Simulation summary

PBEsol predicts that rock-salt gallium arsenide (at the lattice parameters of GaP) has a B_0 of 141 GPa. Experimentally, unstrained GaAs (F-43m) has a bulk modulus of 74.66 GPa (298 K, isothermal).
PET-OMat-S (machine-learned potential) gives TaNb2Al12 (Cm, no. 8) a formation enthalpy of -0.19 eV atom⁻¹.